- H-terminated Ge(100)-(2×1) (one H per dimer atom), surface Ge atom (bonded to 3 Ge, and to N of the adsorbate; 0.1 Å above the adsorbate-free surface's top heavy atom) beside the adsorbed product of the step Ge-H* + SiH3(NiPr2) → Ge-NiPr2* + SiH4, at a coverage of 0.78/nm²: r2SCAN+rVV10 (remark: the product may have lower forms) shortest bond length Ge-Ge 2.48 Å, longest bond length Ge-Ge 2.51 Å, bond length Ge-N (to the adsorbate) 1.83 Å